{"compound": "alpha-NaH2N", "space_group": "#70", "system": "+3% strain applied along the [001] axis", "method": "DFT (PBEsol)", "first-shell N bond distance (max.) [Å]": 1.035}
{"compound": "Ta3N5", "space_group": "Cmcm", "system": "-3% biaxial strain in the (001) plane", "method": "DFT (PBEsol)", "first-shell N bond distance (max.) [Å]": 2.224, "lattice strain Δd/d0 of the (001) planes [%]": 2.619}
{"compound": "Al3InSc2N6", "space_group": "#8", "system": "-4.5% (001) biaxial strain", "method": "r2SCAN meta-GGA", "first-shell N bond distance (max.) [Å]": 2.910, "lattice strain Δd/d0 of the (001) planes [%]": 8.047}
{"compound": "Sc3Ta3Al2N2", "space_group": "Amm2", "system": "+3% uniaxial strain along [100]", "method": "DFT (PBEsol)", "first-shell N bond distance (max.) [Å]": 2.283, "mean transverse strain ε_trans [%]": -0.823}
{"compound": "ordered W0.5Mo0.5N", "space_group": "#25", "system": "+1% (010) biaxial strain", "method": "DFT-LDA", "first-shell N bond distance (max.) [Å]": 2.202, "lattice strain Δd/d0 of the (010) planes [%]": -0.692}
{"compound": "Ti3Hf2CN4", "space_group": "#12", "system": "+3% (100) biaxial strain", "method": "DFT-LDA", "first-shell N bond distance (max.) [Å]": 2.265, "lattice strain Δd/d0 of the (100) planes [%]": -1.372}
{"compound": "Mo5TaN6", "space_group": "#12", "system": "-1.2% strain applied along the [010] axis", "method": "DFT (PBEsol)", "first-shell N bond distance (max.) [Å]": 2.210, "mean transverse strain ε_trans [%]": 0.310}
{"compound": "Al6N3PAs2", "space_group": "#8", "system": "-1.5% strain applied along the [001] axis", "method": "DFT (PBEsol)", "first-shell N bond distance (max.) [Å]": 2.035, "mean transverse strain ε_trans [%]": 0.494}
{"compound": "BN", "space_group": "Fmm2", "system": "-2.4% uniaxial strain along [100]", "method": "rev-vdW-DF2", "first-shell N bond distance (max.) [Å]": 1.448, "mean transverse strain ε_trans [%]": 0.440}
{"compound": "CaBaNI", "space_group": "#25", "method": "DFT (PBEsol)", "first-shell N bond distance (max.) [Å]": 2.537}
{"compound": "ordered Ta0.2Nb0.8N", "space_group": "#38", "system": "+0.75% (001) biaxial strain", "method": "r2SCAN meta-GGA", "first-shell N bond distance (max.) [Å]": 2.252, "lattice strain Δd/d0 of the (001) planes [%]": -0.421}
{"compound": "AlGaIn2N4", "space_group": "#8", "system": "+1.6% (001) biaxial strain", "method": "DFT (PBEsol)", "first-shell N bond distance (max.) [Å]": 2.193, "lattice strain Δd/d0 of the (001) planes [%]": -1.420}
{"compound": "Ta2Nb2V3N7", "space_group": "C2/m", "system": "+2.4% biaxial strain in the (001) plane", "method": "r2SCAN meta-GGA", "first-shell N bond distance (max.) [Å]": 2.430, "lattice strain Δd/d0 of the (001) planes [%]": -2.466}
{"compound": "Al2InN3", "space_group": "#36", "method": "r2SCAN meta-GGA", "first-shell N bond distance (max.) [Å]": 1.900}
{"compound": "Nb5Hf3C2N6", "space_group": "#38", "method": "r2SCAN meta-GGA", "first-shell N bond distance (max.) [Å]": 2.352}
{"compound": "Zr5HfN6", "space_group": "#12", "system": "+1% strain applied along the [001] axis", "method": "DFT (PBE)", "first-shell N bond distance (max.) [Å]": 2.324, "mean transverse strain ε_trans [%]": -0.247}